Computed values

| formula | system | theory | remark | result |
|---|---|---|---|---|
| InGaZnO4 (amorphous, low density, 5.53 g/cm³) | In atom (neighbours O at 2.08, 2.13 and 2.26 Å; H at 1.69 Å; nearest metal Ga at 3.37 Å; 1.69 Å from the defect) at an O vacancy with one H 2.7 Å away (charge -1; as H on metal; the missing O was bonded to 2 In and 1 Zn; the metals nearest to the vacant site are Zn at 1.7 Å, In at 1.7 Å, In at 2.3 Å, Zn at 3.2 Å and In at 3.3 Å) | LAK ΔSCF on r2SCAN geometries | not checked against measurements; a learned potential made the glass; metals trap two of the electrons, and in HSE06 such forms are almost never as stable as charge +1; without the cell's charged background, about 0.2 eV higher per unit of positive charge | core-level In 3d binding-energy shift (relative to its element's mean in the defect-free film) -0.05 eV |
| amorphous indium-gallium oxide (1:5 In:Ga) | O atom (neighbours Ga at 1.85 Å (which has 4 O), Ga at 1.87 Å (4 O), Ga at 2.04 Å (5 O); 2.33 Å from the defect) at interstitial H (charge -1; as H on metal; nearest metals Ga at 1.5 Å, Ga at 2.7 Å, Ga at 2.9 Å, In at 3.2 Å and Ga at 3.3 Å) | r2SCAN meta-GGA | not checked against measurements; a learned potential made the glass; usually not the lowest form at this charge; includes a lasting rearrangement of the glass; without the cell's charged background, about 0.2 eV higher per unit of positive charge; with the core hole its sign may differ | initial-state O 1s binding-energy shift (relative to its element's mean in the defect-free film) -0.13 eV; initial-state O 1s binding-energy shift (relative to the same atom without the defect) -0.73 eV |